First-principles data

crystal & symmetry & case & functional & remark & ΔE$_{f}$ [eV] \\
\hline
intermetallic Ca$_{6}$Au$_{5}$Cu & Cmmm & neutral $\mathrm{Ca_{Au}}$ defect (site 1 of 3), pure-element reservoirs, 36-atom supercell & r²SCAN & doubtful & 2.07 \\